{"formula": "PtS2Cl6", "sg": "P-1", "case": "at 2 GPa", "xc": "TASK", "remark": "doubtful", "hole effective mass (harmonic mean over directions) [m_0]": 2.178}
{"formula": "Zn3WN4", "sg": "I-42m", "xc": "DFT-r2SCAN", "remark": "doubtful", "hole effective mass (harmonic mean over directions) [m_0]": 0.852}
{"formula": "cubic calcium metasilicate perovskite", "case": "(001) plane strained biaxially by -2.25%", "xc": "rMGGAC", "remark": "doubtful: the run may have ended in a false, metastable or unconverged electronic or spin state", "hole effective mass (harmonic mean over directions) [m_0]": 0.910}
{"formula": "Y2ScGaN4", "sg": "No. 47", "xc": "EV93", "hole effective mass (harmonic mean over directions) [m_0]": 0.355}
{"formula": "KSnSb", "sg": "No. 186", "xc": "DFT (LDA)", "remark": "doubtful: the gap is so narrow that the bands may be inverted", "hole effective mass (harmonic mean over directions) [m_0]": 0.212}
{"formula": "Hf2SiGeO8", "sg": "No. 119", "xc": "PBEsol+U", "hole effective mass (harmonic mean over directions) [m_0]": 2.642}
{"formula": "LaYAl2O6", "sg": "No. 44", "case": "-1.6% [100] uniaxial strain", "xc": "DFT-r2SCAN", "remark": "doubtful", "hole effective mass (harmonic mean over directions) [m_0]": 1.024}
{"formula": "C6Cl2N2S4", "sg": "No. 14", "case": "(001) plane strained biaxially by -1.2%", "xc": "DFT (LDA)", "hole effective mass (harmonic mean over directions) [m_0]": 3.333}